{"formula": "Ga-site Cu near the a-Al2O3/a-InGa3Zn2O8 interface", "case": "0.4 Å deep in the a-InGa3Zn2O8 layer measured from interface 1, bonded to 4 O", "xc": "TASK", "remark": "one site in one model; the glass itself may hold the carrier; includes a wider rearrangement of the stack; involves a charge at which the stack's own anions bond to each other; not converged with the cell's size; an unsure charge correction; a broken-symmetry spin state; its depth differs with its charge", "(+4/-1) charge transition level above the VBM of amorphous InGa3Zn2O8 [eV]": 0.30}
{"formula": "O interstitial near the amorphous HfO2/amorphous InGa3Zn2O8 interface", "case": "1.0 Å inside amorphous InGa3Zn2O8 from interface 2, 1×Hf + 1×In + 2×O bonding in charge state +2, 2×Hf + 1×In in charge state -2", "xc": "TASK", "remark": "one site in one model; a metastable level in HSE06; the glass itself may hold the carrier; the defect moves or rebonds away from this site; not converged with the cell's size; the same calculation in HSE06 missed its lab check", "(-1/-2) charge transition level above the VBM of amorphous InGa3Zn2O8 [eV]": 0.62}